Compound & Space group & Case & Method & Remark & Result \\
\hline
zirconium niobium carbide ZrNb₃C₄ & R-3m & - & DFT (PBEsol) & - & near-Fermi-level density of states (DOS, window half-width ≈ 0.2 eV) 0.326 states/eV per atom \\
Ti-W-Al compound TiWAl & Fmm2 & -2.4% strain along the [010] axis, no transverse cell relaxation & DFT (PBEsol) & - & near-Fermi-level density of states (DOS, window half-width ≈ 0.2 eV) 0.833 states/eV per atom; strain energy 9.429 meV atom⁻¹; tension-positive uniaxial stress -7.769 GPa \\
InBNSb & P3m1 & - & DFT-LDA & - & near-Fermi-level density of states (DOS, window half-width ≈ 0.2 eV) 0.125 states/eV per atom \\
γ-TiCu & - & pressure: 8 GPa & DFT-LDA & - & near-Fermi-level density of states (DOS, window half-width ≈ 0.2 eV) 0.571 states/eV per atom; mean carrier speed at the Fermi energy 4.040 10⁵ m/s \\
ZrNbPd2Si4 & Pm & - & DFT (PBEsol) & - & near-Fermi-level density of states (DOS, window half-width ≈ 0.2 eV) 0.392 states/eV per atom \\
ordered TiSi₀.₅Ge₀.₅ & P2/m & (001) biaxial strain, ε = +3% & DFT (PBEsol) & - & near-Fermi-level density of states (DOS, window half-width ≈ 0.2 eV) 0.589 states/eV per atom; strain energy 20.76 meV atom⁻¹; avg. in-plane stress (+ = tension) 7.111 GPa \\
manganese indium gallium nitride Mn₆InGaN₂ & P4/mmm & (001) biaxial strain, ε = -3% & DFT (PBEsol) & - & near-Fermi-level density of states (DOS, window half-width ≈ 0.2 eV) 0.719 states/eV per atom; spin polarization near the Fermi level -32.69 %; maximum local spin moment 2.276 Bohr magnetons; strain energy 33.74 meV atom⁻¹; avg. in-plane stress (+ = tension) -17.85 GPa \\
tantalum tin sulfide TaSn₂S₆ & P-3m1 & - & rVV10 & - & near-Fermi-level density of states (DOS, window half-width ≈ 0.2 eV) 0.267 states/eV per atom \\
cobalt nickel oxide CoNiO₂ & R-3m & - & DFT (PBEsol) & - & near-Fermi-level density of states (DOS, window half-width ≈ 0.2 eV) 0.606 states/eV per atom; mean carrier speed at the Fermi energy 1.438 10⁵ m/s; spin polarization near the Fermi level -99.15 %; maximum local spin moment 2.304 Bohr magnetons \\
AlB₄N₄As & Cm & - & rev-vdW-DF2 & - & near-Fermi-level density of states (DOS, window half-width ≈ 0.2 eV) 0.110 states/eV per atom \\
iron nickel boride FeNiB₂ & Pmn2₁ & - & DFT-LDA & doubtful & near-Fermi-level density of states (DOS, window half-width ≈ 0.2 eV) 0.392 states/eV per atom \\
beryllium copper oxide BeCu₃O₄ & P3m1 & - & DFT (PBEsol) & - & near-Fermi-level density of states (DOS, window half-width ≈ 0.2 eV) 0.776 states/eV per atom; spin polarization near the Fermi level -1.79 %; maximum local spin moment 0.216 Bohr magnetons \\
Fe-Ni compound Fe₂Ni₅ & C2/m & (001) biaxial strain, ε = +1.5% & DFT (PBE) & - & near-Fermi-level density of states (DOS, window half-width ≈ 0.2 eV) 1.058 states/eV per atom; spin polarization near the Fermi level -69.36 %; maximum local spin moment 2.749 Bohr magnetons \\
TaNbS₂Te₂ & P-6m2 & (0001) biaxial strain, ε = +3% & DFT-LDA & - & near-Fermi-level density of states (DOS, window half-width ≈ 0.2 eV) 0.844 states/eV per atom \\
Ca-Au-Cd compound CaAu₂Cd & Fm-3m & at the lattice parameters of CaPd₂Cd & optB88-vdW & - & near-Fermi-level density of states (DOS, window half-width ≈ 0.2 eV) 0.373 states/eV per atom; mean carrier speed at the Fermi energy 9.565 10⁵ m/s \\
Fe-Pd-Ni compound Fe₂PdNi & P4/mmm & - & DFT (PBEsol) & - & near-Fermi-level density of states (DOS, window half-width ≈ 0.2 eV) 0.616 states/eV per atom; spin polarization near the Fermi level -47.68 %; maximum local spin moment 2.745 Bohr magnetons \\